According to DFT-HSE06, CsMgAgO2 (Cmme) has a calculated energy gap of 2.4 eV.
According to B3LYP, cubic LiBC4As4 (P-43m) has a calculated energy gap of 3.9 eV.
At the TM level, orthorhombic SrCaRh4Sn4 (Cmmm) shows an electronic DOS in a window of about ±0.2 eV centered on the Fermi energy of 0.404 states/eV per atom.
According to DFT-r2SCAN, orthorhombic SrMgSi (Pnma) has a cell volume per atom of 25 Å³/atom.
At the rMS-RPBEl level, ferroelectric LiNbO3 (R3c) shows a calculated min. direct gap of 3.971 eV. When it is measured, the smallest direct gap is 4.0 eV (single crystal, 298 K, direct transition).
At the HSE12s level, rhombohedral Ta2AsP (R3m) shows an electronic DOS in a window of about ±0.2 eV centered on the Fermi energy of 0.472 states/eV per atom and an average Fermi velocity of 5.323 10⁵ m/s.
At the DFT-PBEsol level, tetragonal ScAgS2 (P-421m) shows a calculated min. direct gap of 0.709 eV.
According to PBEsol+DMFT, hexagonal TiN (P-6m2) has a highest long-lived on-site d-electron moment in the paramagnetic (PM) phase of 0.224 μB, a largest unscreened (instantaneous) d-shell local moment of 1.432 μB and a quasiparticle mass renormalisation of 1.303.